A neutral Rh vacancy (site 3 of 3) in SrLa2Rh9 (R-3m) (36-atom cell) was studied in GGA-PBEsol, where its density of states within about 0.4 eV of the Fermi energy equals 1.051 states/eV per atom.
Within HSE, the Va<sub>Y</sub><sup>×</sup> defect in YNiGa (Pnma) (periodic cell with 24 atoms) is found to have a density of states within about 0.4 eV of the Fermi energy of 0.466 states/eV per atom.
The As<sub>Se</sub> defect (site 2 of 4) in TaWSe<sub>2</sub>Te<sub>2</sub> (P3m1) (1/12 substitution) was studied in rVV10, where its density of states within about 0.4 eV of the Fermi energy equals 0.439 states/eV per atom.
Within HSE12s, the Mg<sub>Zn</sub> defect in PtAu<sub>2</sub>Zn (P4mm) (1/8 substitution) is found to have a density of states within about 0.4 eV of the Fermi energy of 0.245 states/eV per atom.
The Li<sub>Nb</sub> defect in Nb<sub>3</sub>Se<sub>4</sub> (P6<sub>3</sub>/m) (1/12 substitution) was studied in r²SCAN, where its density of states within about 0.4 eV of the Fermi energy equals 0.377 states/eV per atom.
Within v2-sregTM, the Ta<sub>Mo</sub> defect (site 1 of 2) in TiMo<sub>2</sub>VS<sub>8</sub> (P3m1) (1/6 substitution) is found to have a density of states within about 0.4 eV of the Fermi energy of 0.303 states/eV per atom, a degree of spin polarisation around E<sub>F</sub> of -13.60 %, a net spin magnetic moment per cell of 2.727 μ_B and a maximum spin magnetic moment on a single atom of 0.891 μ_B.
Within HSE, Sc<sub>6</sub>GeSe<sub>2</sub>S<sub>3</sub> (C2/m) is found to have a density of states within about 0.4 eV of the Fermi energy of 0.358 states/eV per atom.
Within rVV10, the Va<sub>Ge</sub><sup>×</sup> defect (site 1 of 3) in Ge<sub>3</sub>Sb<sub>2</sub>SeTe<sub>5</sub> (Cm) (periodic cell with 33 atoms) is found to have a density of states within about 0.4 eV of the Fermi energy of 0.311 states/eV per atom.
TiAu<sub>4</sub> (I4/m) was studied in WC, where its density of states within about 0.4 eV of the Fermi energy equals 0.765 states/eV per atom.
Within r2SCAN+SOC, the Sr<sub>Ba</sub> defect in BaLaTe<sub>2</sub> (R3m) (1/7 substitution) is found to have a density of states within about 0.4 eV of the Fermi energy of 0.523 states/eV per atom.
The Ir<sub>Pd</sub> defect in PdTe<sub>2</sub> (P-3m1) (11.1% Ir doping) was studied in r2SCAN+SOC, where its density of states within about 0.4 eV of the Fermi energy equals 0.449 states/eV per atom.
The Va<sub>S</sub><sup>×</sup> defect (site 1 of 3) in VSnS<sub>3</sub>Te (P3m1) (periodic cell with 24 atoms) was studied in MGGAC (remark: doubtful: the cell, or its vacuum, may be too small for this result), where its density of states within about 0.4 eV of the Fermi energy equals 0.283 states/eV per atom, its degree of spin polarisation around E<sub>F</sub> equals 60.41 %, its net spin magnetic moment per cell equals 6.429 μ_B and its maximum spin magnetic moment on a single atom equals 1.793 μ_B.
perovskite-type ScRh<sub>3</sub>B was studied in GGA-PBEsol, where its density of states within about 0.4 eV of the Fermi energy equals 0.515 states/eV per atom.
The Zr<sub>Ti</sub> defect in HfTi<sub>2</sub>B<sub>4</sub> (Immm) (1/10 substitution) was studied in HSE, where its density of states within about 0.4 eV of the Fermi energy equals 0.242 states/eV per atom.
Within r²SCAN, Ti substituting for Sc in ScZr3Co8 (R3m) (1 in 4) is found to have a density of states within about 0.4 eV of the Fermi energy of 1.214 states/eV per atom.
The Mo<sub>Ta</sub> defect in TaCo<sub>3</sub> (I4/mmm) (20% Mo doping) was studied in HISS, where its density of states within about 0.4 eV of the Fermi energy equals 0.297 states/eV per atom, its degree of spin polarisation around E<sub>F</sub> equals -6.65 %, its net spin magnetic moment per cell equals 20.54 μ_B and its maximum spin magnetic moment on a single atom equals 1.934 μ_B.